DFT results

formula & symmetry & functional & remark & net magnetization [μB per atom] \\
\hline
PdAs & P-3m1 & r2SCAN & - & 0.00 \\
1T-SiTe2 & P-3m1 & optB86b-vdW & - & 0.00 \\
SnS2 & Fd-3m & r2SCAN+rVV10 & - & 0.00 \\
holmium zinc selenide (Ho$_{6}$ZnSe$_{4}$) & #63 & r2SCAN+rVV10 & 4f moments left out & 0.00 \\
silver antimonide (AgSb$_{3}$) & #166 & r2SCAN+rVV10 & - & 0.00 \\
intermetallic MgBi$_{2}$ & #227 & r2SCAN+rVV10 & - & 0.00 \\
barium bismuth oxide (BaBi$_{2}$O$_{4}$) & #12 & HSE06 & - & 0.00 \\
cesium gold telluride (CsAuTe) & #51 & rev-vdW-DF2 & - & 0.00 \\
thallium lead telluride (Tl$_{4}$PbTe$_{3}$) & #140 & r2SCANh & - & 0.00 \\
LaMnFeSi2 & P4/nmm & r2SCAN & - & 0.00 \\
O$_{8}$Se$_{2}$VY & #14 & r2SCAN & - & 0.00 \\
intermetallic CaZnSn & #194 & rev-vdW-DF2 & - & 0.00 \\